Calculated properties

| compound | space group | functional | remark | magnetic moment [μB/atom] |
|---|---|---|---|---|
| In4PtLa | Cmcm | DFT-r2SCAN | - | 0.00 |
| Bi2RbF7 | C2/m | r²SCAN+rVV10 | - | 0.00 |
| Gd2PbTe4 | P2/m | r²SCAN+rVV10 | - | 0.00 |
| Ni6GaGe2 | P-62m | DFT-r2SCAN | - | 0.00 |
| ZnB2F8 | P-3 | r²SCAN+rVV10 | - | 0.00 |
| Fe3ScC2 | P6/mmm | DFT-r2SCAN | the magnetic order is undecided | 0.43 |
| NaRhF6 | I-4m2 | DFT-HSE06 | - | 0.00 |
| LiMnCl3 | P-1 | DFT-r2SCAN | - | 0.50 |
| CrSi2P2Cl2 | Cm | DFT-r2SCAN | - | 0.00 |
| Li2EuYbSb2 | Pmn21 | DFT-r2SCAN | - | 1.17 |
| V2ScMgO6 | P1 | r²SCAN+U | - | 0.30 |
| FeCo7Cu | R3 | DFT-r2SCAN | - | 1.80 |
| WNbO4 | P21 | DFT-r2SCAN | - | 0.00 |
| SrSbO2Cl | Cmmm | r²SCAN+rVV10 | - | 0.00 |
| VInCl3 | P63/mmc | r²SCAN+U+rVV10 | - | 0.00 |
| RbY4Se4 | I4/mmm | DFT-r2SCAN | - | 0.08 |